{"compound": "Cd:Hf0.5Zr0.5O2 in the antipolar Pbca phase, 3.12 cation% Cd, with compensating V_O on 1.56% of O sites", "system": "zero stress, one Zr16Hf15CdO63 special quasirandom structure (SQS)", "method": "r2SCAN+rVV10", "average Bader charge per Cd atom [e]": 1.33, "average Bader charge per Hf atom [e]": 2.73, "average Bader charge per Zr atom [e]": 2.69, "average Bader charge per O atom [e]": -1.35}
{"compound": "polar orthorhombic (Pca21) HfO2 with Cd on 3.12% of the cation sites and compensating vacancies on 1.56% of the O sites", "system": "stress-free, one quasi-random Hf31CdO63 cell", "method": "r2SCAN+rVV10", "average Bader charge per Cd atom [e]": 1.33, "average Bader charge per Hf atom [e]": 2.73, "average Bader charge per O atom [e]": -1.36}
{"compound": "Cd-doped tetragonal (P42/nmc) Hf0.5Zr0.5O2 with Cd on 6.25% of cation sites and compensating vacancies on 3.12% of O sites", "system": "zero stress, one Hf15Zr15Cd2O62 special quasirandom structure (SQS)", "method": "r2SCAN+rVV10", "remark": "the tetragonal cell is distorted, and is tetragonal only on average", "average Bader charge per Cd atom [e]": 1.36, "average Bader charge per Hf atom [e]": 2.73, "average Bader charge per Zr atom [e]": 2.69, "average Bader charge per O atom [e]": -1.36}
{"compound": "Cd:ZrO2 in the antipolar Pbca phase, 3.12 cation% Cd, with compensating V_O on 1.56% of O sites", "system": "zero stress, one Zr31CdO63 special quasirandom structure (SQS)", "method": "r2SCAN+rVV10", "average Bader charge per Cd atom [e]": 1.33, "average Bader charge per Zr atom [e]": 2.69, "average Bader charge per O atom [e]": -1.34}
{"compound": "tetragonal (P42/nmc) HfO2 with Cd on 9.38% of the cation sites and compensating vacancies on 4.69% of the O sites", "system": "stress-free, one quasi-random Hf29Cd3O61 cell", "method": "r2SCAN+rVV10", "remark": "the tetragonal cell is distorted, and is tetragonal only on average", "average Bader charge per Cd atom [e]": 1.35, "average Bader charge per Hf atom [e]": 2.73, "average Bader charge per O atom [e]": -1.36}